Simulation summary

Within DFT-HSE06, the yttrium magnesium silicide YMg2Si2 (C2/m) (remark: doubtful: it includes the strain energy of another functional's geometry) is found to have a formation enthalpy of -0.40 eV per atom.
Within DFT-r2SCAN, the mercury magnesium sulfide Hg4MgS5 (R-3m) is found to have a formation enthalpy of -0.37 eV per atom.
Within SOGGA, HgTl2PbBr4 (C2/m) (remark: doubtful: it includes the strain energy of another functional's geometry) is found to have a formation enthalpy of -0.77 eV per atom.
Within DFT-HSE06, the strontium chromium antimonide SrCr2Sb2 (P-3m1) is found to have a formation enthalpy of -0.50 eV per atom.
Within PET-OMAD-S (machine-learned potential), Ca4S3Se (Pm-3m) is found to have a formation enthalpy of -2.17 eV per atom.
Within MACE-MPA-0 (machine-learned potential), K3LiO2 (Pn-3m) is found to have a formation enthalpy of -1.07 eV per atom.
Hg5Se2Te3 (I-4m2) was studied in PET-OMAD-S (machine-learned potential), where its formation enthalpy equals -0.15 eV per atom.
Sn2Bi2Te5 (Cm) was studied in AM05, where its formation enthalpy equals -0.21 eV per atom.
Within AM05, Sc2GeSe (P63/mmc) (remark: doubtful: it includes the strain energy of another functional's geometry) is found to have a formation enthalpy of -1.24 eV per atom.
Within DFT (LDA), the yttrium scandium sulfide YSc3S6 (Cm) (remark: doubtful: it includes the strain energy of another functional's geometry) is found to have a formation enthalpy of -2.02 eV per atom.
Within PET-OMAD-S (machine-learned potential), SrCa2Ag2Zn intermetallic (C2/m) is found to have a formation enthalpy of -0.23 eV per atom.
Within DFT (LDA), the rubidium aluminum fluoride Rb2AlF6 (P-3m1) is found to have a formation enthalpy of -3.09 eV per atom.